Calculated properties

[rVV10] orthorhombic Zr2SSe3 (Pmn21), isolated sheet, 2 layers: energy of cleavage = 0.38 J/m^2
[rVV10] Ag2CdP2S6 (C2/c), sheet, 2 layers: electron affinity χ = 4.64 eV
[HSE06] lutetium aluminum garnet (LuAG), yttrium at the lutetium position, 1 in 12: calculated widest band gap in the vicinity of the Fermi level = 6.595 eV, calculated energy gap between occupied and unoccupied states = 6.595 eV [experiment: undoped Lu3Al5O12 (garnet, Ia-3d): optical gap 7.5 eV (Ce3+-activated phosphor host)]
[HSE12] hexagonal CmCl3 (P63/m), (10-10) facet, 6.4 Å film: IP = 8.84 eV
[r²SCAN] Mo2NbSe4Te2, neutral tellurium on the selenium site (next to 2 Mo and 1 Nb) in a sheet, 27-atom cell (remark: doubtful): work function Φ = 5.25 eV
[mTASK] Na2MgSnSe4 (I-4), (100) surface, 17.2 Å film: electron affinity χ = 3.43 eV
[PBEsol] BaRuZnP (P4/nmm), (100) surface, 4.0 Å film: work function Φ = 3.32 eV
[r²SCAN] trigonal Mg-Pd-Ag compound Mg4Pd2Ag3 (P-3m1), (10-10) facet, 15.6 Å film: surface energy γ = 1.20 J/m^2
[r²SCAN] tetragonal calcium nickel antimonide CaNi4Sb2 (I4/mcm): average volume per atom = 16.2 Å3/atom
[r²SCAN] MgZrNi2 (Fm-3m): enthalpy of formation = -0.33 eV per atom
[PBEsol] rhombohedral Ba-Ca-Au compound Ba2CaAu (R3m), neutral interstitial oxygen, 28-atom cell: DOS near EF (about ±0.4 eV) = 1.019 states/eV per atom
[HSE06] tetragonal Mg-Sc-Zr compound MgScZr (I4mm), (110) facet, 11.3 Å film: work function Φ = 3.43 eV